When Mn5FeSn2 [Amm2] ((010) biaxial strain, ε = -2.4%) is calculated with DFT-LDA, the N(E) within ~0.2 eV of EF is 1.013 states/eV per atom, the spin polarization near the Fermi level is 2.18 % and the largest on-site spin moment is 1.924 μB.
When K2MnCoF6 [P4/mmm] (+0.8% [100] uniaxial strain) is calculated with DFT (PBEsol) (remark: not the ground state), the N(E) within ~0.2 eV of EF is 0.548 states/eV per atom, the spin polarization near the Fermi level is -71.58 %, the largest on-site spin moment is 3.979 μB, the elastic strain energy is 0.248 meV/atom and the axial stress under uniaxial loading (tensile positive) is 0.635 GPa.
We ran optB88-vdW on YNbSe2Te2 [P-6m2] (pressurized to 4 GPa) and found that its N(E) within ~0.2 eV of EF is 0.939 states/eV per atom.
We ran PBE+D3(BJ) on CdHgO2 [P4/mmm] (+2.4% biaxial strain in the (001) plane, other dimensions held) and found that its N(E) within ~0.2 eV of EF is 0.165 states/eV per atom and its mean magnitude of the group velocity on the Fermi surface is 3.558 10⁵ m/s.
We ran DFT (PBEsol) on YScV2O6 [P-3m1] and found that its N(E) within ~0.2 eV of EF is 0.305 states/eV per atom, its spin polarization near the Fermi level is 51.56 % and its largest on-site spin moment is 1.721 μB.
We ran PBE+D3(BJ) on NaGaS2 [P-6m2] and found that its N(E) within ~0.2 eV of EF is 0.608 states/eV per atom.
When SnNiTe2 [R-3m] is calculated with r2SCAN meta-GGA, the N(E) within ~0.2 eV of EF is 0.619 states/eV per atom and the mean magnitude of the group velocity on the Fermi surface is 7.536 10⁵ m/s.
When Ru3Ir [Imm2] is calculated with DFT (PBEsol), the N(E) within ~0.2 eV of EF is 0.784 states/eV per atom and the mean magnitude of the group velocity on the Fermi surface is 6.083 10⁵ m/s.
When CaAu2Si2 [I4/mmm] is calculated with DFT (PBE), the N(E) within ~0.2 eV of EF is 0.289 states/eV per atom, the polarization-averaged intraband plasma energy is 5.545 eV, the ωp (basal plane) is 5.272 eV, the intraband plasma energy for polarisation parallel to the c axis is 6.055 eV, the bulk resistivity × MFP, directional mean is 14.73 10⁻¹⁶ Ω m² and the product of resistivity and electron mean free path in the ab plane is 16.14 10⁻¹⁶ Ω m².
When PbAl2SnO6 [Fm-3m] (constrained to the PbTi2SnO6 lattice) is calculated with DFT (PBE), the N(E) within ~0.2 eV of EF is 0.739 states/eV per atom.
When Ti3Sn [Pm-3m] (+1.5% strain along the [001] axis, no transverse cell relaxation) is calculated with SCAN, the N(E) within ~0.2 eV of EF is 1.222 states/eV per atom and the mean magnitude of the group velocity on the Fermi surface is 1.896 10⁵ m/s.
We ran AM05 on rock-salt scandium antimonide and found that its N(E) within ~0.2 eV of EF is 0.181 states/eV per atom and its mean magnitude of the group velocity on the Fermi surface is 6.906 10⁵ m/s.
When AuCuIn2Sn4 [P-3m1] ((10-10) plane strained biaxially by -2.4%, remaining dimensions unchanged) is calculated with r2SCAN meta-GGA, the N(E) within ~0.2 eV of EF is 0.338 states/eV per atom, the elastic strain energy is 11.31 meV/atom and the mean in-plane stress σ∥ (positive = tensile) is -3.067 GPa.
When dinickel germanide (Ni2Ge) [P63/mmc] (pressurized to 10 GPa) is calculated with revPBE (remark: doubtful: the average over energy may be far from the value at the Fermi level itself, and can even change the other way), the N(E) within ~0.2 eV of EF is 0.623 states/eV per atom.
When Ta2WRu [P4/mmm] is calculated with DFT (PBEsol), the N(E) within ~0.2 eV of EF is 0.438 states/eV per atom.
When copper antimony diselenide (CuSbSe2) [Pmn21] is calculated with DFT-LDA, the N(E) within ~0.2 eV of EF is 0.305 states/eV per atom.